Calculated properties

Q: What does DFT (r2SCAN) give for the (0001) surface of V2AlB5 (R-3m)?
A: The surface formation energy is 1.15 J/m².

Q: What does DFT (r2SCAN) give for the (0001) facet of hexagonal Ba1 Cu6 Th2 (No. 191) (a different cut)?
A: The surface formation energy is 0.89 J/m².

Task: estimate the DFT (r2SCAN) result for the (111) facet of cubic tribarium tungstate (No. 225) (remark: perhaps lowered by a distortion).
Answer: surface formation energy 0.51 J/m²

Task: estimate the DFT (r2SCAN) result for the (10-11) facet of trigonal N2 Os3 Ti1 W2 (No. 164).
Answer: surface formation energy 3.10 J/m²

Task: estimate the r2SCAN+rVV10 result for the (105) facet of tetragonal Bi1 Ce2 N2 (No. 139).
Answer: surface formation energy 1.06 J/m²

Q: What does DFT (r2SCAN) give for the (11-20) facet of hexagonal Ga1 Mg1 Pr1 (No. 189)?
A: The surface formation energy is 1.11 J/m².

Q: What does DFT (r2SCAN) give for the (110) facet of tetragonal Ac1 Ir1 Si1 (No. 109)?
A: The surface formation energy is 1.08 J/m².

Q: What does r2SCAN+rVV10 give for the (331) facet of cubic Tc2 W1 Zr1 (No. 225)?
A: The surface formation energy is 3.32 J/m².